{"formula": "Heusler YPd2Pb", "sg": "Fm-3m", "case": "(111) surface", "xc": "DFT-r2SCAN", "work function [eV]": 4.34}
{"formula": "V", "sg": "Im-3m", "case": "(110) surface", "experiment": "V (Im-3m): work function 4.44 eV (contact potential)", "xc": "DFT-r2SCAN", "work function [eV]": 4.87}
{"formula": "Cr3Si-type Mo3Sn", "case": "(1 0 0) surface plane", "xc": "DFT-r2SCAN", "work function [eV]": 4.26}
{"formula": "CaPb3", "sg": "Pm-3m", "case": "(1 1 0) surface plane", "xc": "DFT-PBE", "work function [eV]": 3.58}
{"formula": "Au", "sg": "Fm-3m", "case": "(3 3 1) surface plane", "experiment": "Au (Fm-3m): work function 5.32 eV", "xc": "DFT-r2SCAN", "work function [eV]": 4.98}
{"formula": "IrPtSi", "sg": "Pnma", "case": "(201) surface", "xc": "DFT-r2SCAN", "work function [eV]": 5.04}
{"formula": "SrRh2Ge2", "sg": "I4/mmm", "case": "(0 0 1) surface plane", "xc": "DFT-PBE", "work function [eV]": 1.76}
{"formula": "LaRhSi2", "sg": "Cmcm", "case": "(0 0 1) surface plane", "xc": "r²SCAN+rVV10", "work function [eV]": 3.78}
{"formula": "Ca5Au3", "sg": "I4/mcm", "case": "(1 1 2) surface plane", "xc": "DFT-PBE", "work function [eV]": 2.75}
{"formula": "Zr2TlC MAX phase", "case": "(10-12) surface plane", "xc": "r²SCAN+rVV10", "work function [eV]": 3.32}
{"formula": "B2 LuRh", "case": "(1 1 0) surface plane", "xc": "r²SCAN+rVV10", "work function [eV]": 3.94}
{"formula": "Sc2CO", "sg": "I41/amd", "case": "(0 0 1) surface plane", "xc": "DFT-r2SCAN", "work function [eV]": 3.22}